Br5Cs2OTa (No. 107), external pressure of 6 GPa; HSE; calculated direct band gap 2.661 eV
IrPd5Si3 (I-4m2); GGA-PBEsol (remark: without LO-TO splitting); maximum zone-center phonon frequency (no LO-TO splitting) 395 cm-1